r2SCAN run on stack of monoclinic HfO2(010) between Mo(110) electrodes, interface 2 (remark: one small model of the interface; the same calculation in HSE06 failed its lab check) finished: electron barrier from the Fermi level to the oxide's CBM = 1.14 eV
LAK run on a-HfO₂ film with W(110) top and bottom electrodes and 6.2 × 10¹⁴ extra O atoms/cm², interface 1 (remark: one small model of the interface; the same calculation in HSE06 failed its lab check) finished: electron barrier from the Fermi level to the oxide's CBM = 1.11 eV